Simulation summary

Q: What does r2SCAN+rVV10 give for Ti₆Sn₄W₃MoO₃₂ (space group P1)?
A: The density is 6.15 g/cm³, the energy above competing phases is 20 meV/atom and the cohesive energy is 6.20 eV/atom.

Task: estimate the r2SCAN meta-GGA result for Sr₃LaAl₂Ta₂O₁₂ (space group Pn3̄m).
Answer: density 7.06 g/cm³, energy above competing phases 62 meV/atom, cohesive energy 6.66 eV/atom and states at Fermi level 0.20 per eV per atom

Task: estimate the DFT (PBEsol) result for LaZr₄C₂N₃ (space group R3̄m).
Answer: density 7.21 g/cm³, energy above competing phases 17 meV/atom and states at Fermi level 0.23 per eV per atom

Task: estimate the r2SCAN meta-GGA result for Ti₁₀N₁₃ (space group C2/m).
Answer: density 4.54 g/cm³, energy above competing phases 72 meV/atom, cohesive energy 6.40 eV/atom and states at Fermi level 0.16 per eV per atom

Task: estimate the r2SCAN meta-GGA result for Cu₃WO₆ (space group Pa3̄).
Answer: density 6.69 g/cm³, energy above competing phases 32 meV/atom and cohesive energy 5.03 eV/atom
Experiment gives Cu3WO6 (Pa-3) a density of 6620 kg/m³.

Task: estimate the B3LYP result for Nb9As4S8 (space group P-62m).
Answer: density 5.95 g/cm³

Task: estimate the r2SCAN meta-GGA result for ilmenite sodium niobate.
Answer: density 4.25 g/cm³ and cohesive energy 5.95 eV/atom
Measurements on NaNbO3 (lueshite, Pbcm) find a density of 4.44 g/cm³.

Task: estimate the r2SCAN+rVV10 result for Ca₃GeSe₂S₂ (space group Cmc2₁).
Answer: density 3.55 g/cm³ and cohesive energy 4.63 eV/atom

Q: What does r2SCAN meta-GGA give for Sc3TaC2 (space group R-3m)?
A: The density is 5.77 g/cm³, the energy above competing phases is 54 meV/atom, the cohesive energy is 6.44 eV/atom and the states at Fermi level is 0.66 per eV per atom.

Q: What does r2SCAN+rVV10 give for Mg₂NiN₂ (space group R3̄m)?
A: The density is 3.40 g/cm³, the energy above competing phases is 103 meV/atom and the cohesive energy is 4.17 eV/atom.

Task: estimate the r2SCAN meta-GGA result for Ti₁₂Tl₅C₈ (space group R3m).
Answer: density 8.01 g/cm³, energy above competing phases 32 meV/atom, cohesive energy 5.85 eV/atom and states at Fermi level 0.35 per eV per atom

Q: What does r2SCAN meta-GGA give for CrNb₁₀VAsTe₁₅ (space group Pm)?
A: The density is 6.90 g/cm³, the energy above competing phases is 38 meV/atom, the cohesive energy is 4.44 eV/atom and the states at Fermi level is 0.34 per eV per atom.